Computed values

| Crystal | Method | Remark | Upper-bound log10 k(p→∞) at 200 °C, with k in s⁻¹ | Upper-bound log10 k(p→∞) at 300 °C, with k in s⁻¹ |
|---|---|---|---|---|
| gas-phase reaction SnCl2(AsH3) → SnCl2 + AsH3 | a collision-limit estimate on CCSD(T)//PBE0-D3(BJ) | not checked against measurements; at the collision or kT/h limit | 13.0 | 13.1 |